First-principles data

crystal	symmetry	system	theory	remark	result	measured
Ba2Cu3AgO4	C2/m	at 4.5 GPa	PET-OMat-S (machine-learned potential)	without LO-TO splitting	top zone-centre optical mode 627 cm^-1	-
manganese aluminum (MnAl)	Pm-3m	-1% biaxial strain in the (111) plane	hybrid DFT (HSE06)	without LO-TO splitting	top zone-centre optical mode 294 cm^-1	-
BaAg2HfSeS3	P1	-	DFT-PBEsol	-	mean atomic volume 24.7 Å³ per atom	-
SnSb2Te4	R-3m	-1.5% uniaxial strain along [1-100], other dimensions held	hybrid DFT (HSE06)	-	calculated band-gap energy 0.48 eV	-
Sr4Ag	Pm-3m	-	WC	-	Hill-averaged shear modulus G_H 10.61 GPa; stiffness matrix element C44 8.30 GPa; transverse sound velocity v_t of the polycrystalline aggregate 1.743 km s⁻¹	-
AgCu2I4	P-42m	-1.2% biaxial strain in the (001) plane	optPBE-vdW	doubtful: the average over energy may be far from the value at the Fermi level itself, and can even change the other way	near-Fermi-level density of states (DOS, window half-width ≈ 0.2 eV) 0.773 states/eV per atom	-
Hf4N	Pm-3m	-	MACE-MPA-0 (machine-learned potential)	-	formation energy from the elements -0.74 eV per atom	-
Sr2K2NiO2Te2	I4/mmm	-	PBEsol+U	not the ground state	magnetization M 0.22 μ_B/atom	-
Nowotny–Juza lithium zinc nitride	-	-	PBEsol on HSE06 bands + SOC	-	one-third of the trace of the electron mobility tensor at 300 K 837.6 cm2/V·s; direction-averaged hole drift mobility at 300 K 63.54 cm2/V·s	-
LaSc2NO2	P-3m1	-	DFT (r2SCAN)	-	lowest zone-center optical phonon frequency (negative if imaginary) 125.1 cm^-1	-
zinc molybdate (ZnMoO4)	I4_1/a	-	DFT-PBEsol	-	formation energy from the elements -1.75 eV per atom	ZnMoO4 (P-1): formation enthalpy -1139.7 kJ/mol
MgZrIrAl	F-43m	on the lattice of MgZrIrIn	vdW-DF	-	calculated band-gap energy 0.64 eV	-
MgSc2GeO6	R3	-	SevenNet-0+D3(BJ) (machine-learned potential)	-	formation energy from the elements -2.94 eV per atom	-
CoTe5	P2/m	at 3 GPa	DFT (LDA)	-	mean atomic volume 26.0 Å³ per atom	-
Na2TiTeO6	Fm-3m	-	DFT (r2SCAN)	-	electron effective mass m* 0.44 m_e	-
ZrTa5	Cmmm	-	SevenNet-0 (machine-learned potential)	-	lowest zone-center optical phonon frequency (negative if imaginary) 54.29 cm^-1	-